trigonal palladium nickel silicide (PdNiSi) in P31m, neutral Pd-on-Ni antisite (Pd_Ni), 27-atom cell, from the pure elements
functional: r2SCAN
remark: doubtful: it includes the strain energy of another functional's geometry
formation energy: -0.2 eV

trigonal scandium aluminum nitride (ScAlN2) in P3m1
functional: PBEsol
formation energy from the elements: -1.6 eV atom⁻¹

orthorhombic intermetallic CoNiPd2 in Pmm2
functional: EAM (force field)
K0: 171 GPa

tetragonal intermetallic CoAgAl2 in P4/mmm, neutral Co-on-Ag antisite (Co_Ag), 32-atom cell, from the pure elements
functional: PBEsol
formation energy: -0.1 eV

trigonal Al2PSb(11-20) surface in P3m1, 10.2 Å film
functional: HSE06@PBE
E_vac − E_CBM: 3.7 eV

hexagonal intermetallic SrCaMg4 in P63mc
functional: PBE+D3(BJ)
remark: doubtful: it includes the strain energy of another functional's geometry
formation energy from the elements: -0.1 eV atom⁻¹

SnSi2 in I4/mmm, (110) surface, 4.7 Å film
functional: MACE-MPA-0 (machine-learned potential)
surface formation energy: 0.4 J/m2

Zr2AlN in P63/mmc, neutral N vacancy, 32-atom cell
functional: r2SCAN
electronic DOS in a window of about ±0.4 eV centered on the Fermi energy: 0.474 states/eV per atom